With r2SCAN+rVV10, we obtain for the band of the bend of SiH bonded to three Ir (the lower in wavenumber of 2 such; one mode per cell) at the reacting site after the step SiH2Cl* → SiH2* + Cl* (earlier: SiH2Cl2 dissociates at its bond to Cl) on bare iridium (111) substrate (1.0 nm² surface cell) (remark: not checked against measurements; one H had left the Si atom beforehand, which the equation doesn't show; the product may have lower forms) a per-cell infrared absorption intensity for light polarized normal to the surface of 0.0 km/mol. Calculations on a gain peak (mostly the O-H stretch of hydrogen-bonded OH bonded to Si; the lower in wavenumber of 2 such) in the infrared difference spectrum (after less before, reacting groups only, field normal to the surface, 20 cm-1 line width) of the step Ge-O-H* + Hf(NMe2)4 → Ge-O-Hf(NMe2)3* + HNMe2 (earlier: GeCl4 binds at O-H and loses Cl as HCl, then H2O replaces the grafted group's Cl with OH, releasing HCl (three times)) on α-cristobalite SiO2(101) slab bearing 4.9 single silanols (≡Si-OH) per square nanometer of surface (1.6 nm² surface cell) with r2SCAN+rVV10 (remark: such values missed their lab check in r2SCAN+rVV10; the product may have lower forms) yield a harmonic frequency of 3168 cm^-1. With r2SCAN+rVV10, we obtain for interstitial Si in rhombohedral Bi2Se3 (space group R-3m) a Bader charge of the Si atom in charge state +4 of 2.25 e and a Bader charge of the Si atom in charge state +2 of 1.45 e. Calculations on HCl-covered rutile GeO2(110) (1.9 HCl/nm², initially bare) (1.07 nm² supercell) with r2SCAN+rVV10 (remark: from a provisional projection; sensitive to the slab's thickness) yield an initial mean ICOHP of intact O–Ge backbonds, surface O later bonded to 1 added H of -7.64 eV and a post-modification mean ICOHP of surviving back bonds to Ge at surface O bonded to 1 added H of -5.24 eV.